Computed values

## spinel Sn$_2$GeN$_4$
r²SCAN results
density: 7.22 g/cm³
energy above competing phases: 171 meV/atom
cohesive energy: 4.11 eV/atom

## cubic BaLa$_2$O$_4$ [Fd$\bar{3}$m, cubic]
r²SCAN results
density: 5.51 g/cm³
cohesive energy: 6.45 eV/atom

## BaAlBO4 [P31c]
r²SCAN results
density: 4.47 g/cm³
energy above competing phases: 27 meV/atom
cohesive energy: 6.40 eV/atom

## monoclinic calcium metavanadate [C2/m, monoclinic]
r2SCAN+rVV10 results
density: 3.26 g/cm³
cohesive energy: 6.08 eV/atom

## Sr3Fe3O8 [Cm]
r²SCAN results
density: 5.31 g/cm³
energy above competing phases: 21 meV/atom
cohesive energy: 5.35 eV/atom

## tetragonal Ba$_5$Mn$_3$As$_2$F$_{10}$ [P4mm, tetragonal]
r2SCAN+U results
density: 5.21 g/cm³

## FeOCl·2H2O [P1]
r²SCAN results
density: 2.49 g/cm³
energy above competing phases: 74 meV/atom
cohesive energy: 3.75 eV/atom

## monoclinic RbSrPS$_4$ [P2$_1$, monoclinic]
PBE results
density: 2.72 g/cm³
energy above competing phases: -56 meV/atom
cohesive energy: 3.78 eV/atom

## orthorhombic Na$_3$Mn$_8$As$_3$Te$_5$ [Pmm2, orthorhombic]
r2SCAN+rVV10 results
density: 4.74 g/cm³
energy above competing phases: 53 meV/atom
cohesive energy: 3.37 eV/atom

## orthorhombic Cr$_2$F$_7$ [Imma, orthorhombic]
r2SCAN+U results
density: 3.27 g/cm³
energy above competing phases: 26 meV/atom

## tetragonal MoCr$_4$GaSi$_2$ [I4/mcm, tetragonal]
r²SCAN results
density: 6.44 g/cm³
energy above competing phases: 99 meV/atom
cohesive energy: 4.09 eV/atom
states at Fermi level: 0.59 per eV per atom

## orthorhombic TiFeAs [Pnma, orthorhombic], non-spin-polarized
r2SCAN+rVV10 results
density: 7.46 g/cm³
cohesive energy: 4.90 eV/atom
states at Fermi level: 0.848 per eV per atom

## rhombohedral calcium manganese oxide [R$\bar{3}$, rhombohedral]
r2SCAN+rVV10 results
density: 4.18 g/cm³
cohesive energy: 5.47 eV/atom

## Cd(OH)2 [Fdd2]
r2SCAN+D4 results
density: 5.29 g/cm³
energy above competing phases: 28 meV/atom
measured: Cd(OH)2 (P-3m1): density 4.8 g/cm³ (298 K)

## orthorhombic Tl$_2$Cd$_2$Te$_3$ [Cmc2$_1$, orthorhombic]
r²SCAN results
density: 6.85 g/cm³
energy above competing phases: 11 meV/atom
cohesive energy: 2.34 eV/atom

## monoclinic Ni$_5$Ge$_3$ [C2/c, monoclinic]
r²SCAN results
density: 8.77 g/cm³
energy above competing phases: -4 meV/atom
cohesive energy: 4.63 eV/atom
states at Fermi level: 0.56 per eV per atom

## orthorhombic zirconium titanate [Pnc2, orthorhombic]
r²SCAN results
density: 4.95 g/cm³
energy above competing phases: 35 meV/atom
cohesive energy: 7.12 eV/atom
measured: ZrTiO4 (orthorhombic, Pbcn): density 5.15 g/cm³ (theoretical density from unit cell)

## triclinic PbAs$_2$S$_{12}$ [P1, triclinic]
PBE results
density: 2.47 g/cm³
energy above competing phases: 37 meV/atom
cohesive energy: 3.12 eV/atom

## SmFeN2 [P4/mmm]
r²SCAN results
density: 7.91 g/cm³
energy above competing phases: 54 meV/atom
states at Fermi level: 0.10 per eV per atom

## orthorhombic TlCdCrF$_5$ [Pmmm, orthorhombic]
r2SCAN+U results
density: 5.09 g/cm³

## Th(SO4)(TeO3) [P21/c]
r²SCAN results
density: 5.72 g/cm³
energy above competing phases: -29 meV/atom
cohesive energy: 5.33 eV/atom

## hexagonal NaVF$_3$ [P6$_3$22, hexagonal]
r2SCAN+U results
density: 3.17 g/cm³

## tetragonal MgOsSn$_4$ [I4/mcm, tetragonal]
r²SCAN results
density: 8.83 g/cm³
cohesive energy: 3.89 eV/atom
states at Fermi level: 0.113 per eV per atom

## rhombohedral sodium orthothioborate [R32, rhombohedral]
PBE results
density: 1.87 g/cm³
cohesive energy: 3.60 eV/atom